We ran PET-OMat-S+D3(BJ) (machine-learned potential) on orthorhombic CH₄N₂Se (P2₁2₁2) (P = 3 GPa) and found that its cell volume per atom is 9.8 Å3/atom. When rhombohedral InAl₄N₂P₃ (R3m) is calculated with r²SCAN (remark: doubtful: the gap is so narrow that the bands may be inverted), the effective mass of electrons is 0.15 mₑ. When GdCr2Ge2 (I4/mmm) is calculated with GGA-PBEsol (remark: without LO-TO splitting), the top zone-centre optical mode is 290 1/cm. When orthorhombic Ti₂Fe₇ (Fmmm) is calculated with GGA-PBEsol, the DOS within ~0.2 eV of EF is 1.172 states/eV per atom, the spin polarisation in the vicinity of the Fermi level is 5.46 % and the maximum atom-resolved spin moment is 1.844 Bohr magnetons. We ran PET-OMAD-S (machine-learned potential) on monoclinic TiPdZn₆ (C2/m) and found that its enthalpy of formation is -0.23 eV per atom. We ran GGA-PBEsol on monoclinic CsCN (Cc) (P = 0.5 GPa) and found that its G_VRH is 3.52 GPa, its Hill-averaged Young's modulus is 9.78 GPa and its VRH Poisson's ratio is 0.391. We ran r²SCAN on rhombohedral Sc₆MgZnN₂ (R32) and found that its enthalpy of formation is -1.01 eV per atom. When tetragonal Rb₂CdSnTe₄ (I4̄2m) is calculated with PET-OMAD-S+D3(BJ) (machine-learned potential), the lowest zone-centre optic mode frequency (negative when imaginary) is 34.94 1/cm. We ran GGA-PBEsol on Ir2CoPdSi2 (P3m1) (-3% biaxial strain in the (0001) plane) and found that its cell volume per atom is 12.7 Å3/atom. When Al2Se3S2 (Cm) (on the lattice of Ga2Se3S2) is calculated with PBEsol+D3, the effective mass of electrons is 0.59 mₑ. When SrMgAg2In2 (P-3m1) is calculated with PET-OMat-S (machine-learned potential), the C44 is 13.06 GPa, the VRH Poisson's ratio is 0.324, the longitudinal sound velocity vl (polycrystalline) is 3.231 km/s, the vt (polycrystal) is 1.649 km/s and the elastic Debye temperature θD is 186.9 K. We ran PET-OMat-S (machine-learned potential) on monoclinic SrCuMnGe₂ (C2) (remark: not the ground state) and found that its enthalpy of formation is -0.32 eV per atom. We ran revTPSS on Sc2AsSb (R-3m) and found that its DOS within ~0.2 eV of EF is 0.184 states/eV per atom and its mean carrier speed at the Fermi energy is 6.648 10⁵ m/s. We ran r²SCAN on tetragonal InScAl₂N₄ (I4̄m2) (in the YScAl₂N₄ lattice) and found that its calculated Eg^dir is 2.106 eV. We ran r2SCAN+SOC on Zr4PtIn3 (P4/mmm) and found that its enthalpy of formation is -0.58 eV per atom. We ran r²SCAN on hexagonal Mg₇Ga (P6̄m2) (in the Mg₇Sn lattice) and found that its K0 is 35 GPa. When cubic CoPtAs (F4̄3m) is calculated with HSE, the net magnetic moment μ is 0.49 μB/atom. We ran MACE-MPA-0 (machine-learned potential) on trigonal Pd₂Sn₃ (P3̄m1) and found that its K0 is 74 GPa. When monoclinic Mn₆Ga₂Al (C2/m) is calculated with MACE-MPA-0 (machine-learned potential), the enthalpy of formation is -0.08 eV per atom. When cubic VWFe₄ (F4̄3m) is calculated with BEEF-vdW (remark: doubtful), the DOS within ~0.2 eV of EF is 1.451 states/eV per atom, the spin polarisation in the vicinity of the Fermi level is -8.09 % and the maximum atom-resolved spin moment is 1.463 Bohr magnetons. We ran GGA-PBEsol on trigonal RbZnCoH₆ (P312) and found that its enthalpy of formation is -0.16 eV per atom. When Mn4GaC2As (P-6m2) is calculated with DFT-LDA, the DOS within ~0.2 eV of EF is 0.792 states/eV per atom, the spin polarisation in the vicinity of the Fermi level is -2.13 % and the maximum atom-resolved spin moment is 1.368 Bohr magnetons. We ran r²SCAN on rhombohedral LiRhSe₂ (R3̄m) and found that its hole effective mass mh* harmonically averaged over directions is 1.964 mₑ. When Ti3NbAl8 (Cm) (+1% uniaxial strain along [010]) is calculated with GGA-PBEsol, the cell volume per atom is 15.7 Å3/atom.